First-principles data

When FePd5Sb (P4/mmm) (-2.25% uniaxial strain along [110]) is calculated with PBEsol+DMFT, the largest lasting magnetic moment of any d shell in the paramagnetic regime is 3.052 μB and the maximum equal-time d-shell moment is 3.146 μB.
When Cd2GaBiO6 (R3) is calculated with DFT (r2SCAN), the volume is 12.3 Å³/atom.
We ran DFT (r2SCAN) on LiTaSe3 (Pnma) and found that its theoretical minimum direct band gap is 0.204 eV.
When 3R-LaCuO2 (-1.6% biaxial strain in the (10-10) plane) is calculated with hybrid DFT (HSE06) (remark: doubtful), the directional harmonic mean hole mass ⟨1/mh*⟩⁻¹ is 2.757 m_e.
When FePd7 (I4/mmm) is calculated with PBEsol+SOC, the electronic DOS in a window of about ±0.2 eV centered on the Fermi energy is 1.094 states/eV per atom, the highest spin magnetic moment among all atomic sites is 3.260 μB and the maximum absolute m_orb over all atomic sites is 0.060 μB.
We ran rev-vdW-DF2 on ZrSnPtS6 (P3m1) (+1% biaxial strain in the (0001) plane) and found that its electron effective mass m* is 0.54 m_e.
When Pb2CdSnTe4 (I4/mmm) is calculated with DFT (PBEsol), the energy difference ΔE with respect to the P4mm arrangement having 29% dissimilar-atom pairs is -0.649 meV per atom.
When MgCdS2 (P4/mmm) is calculated with DFT-LDA, the c44 is 43.05 GPa, the polycrystalline Poisson's ratio ν (Hill average) is 0.274, the longitudinal wave speed cL in a polycrystal is 5.737 km s⁻¹, the speed of sound (shear waves, polycrystal) is 3.200 km s⁻¹ and the Debye characteristic temperature from elastic data is 403.6 K.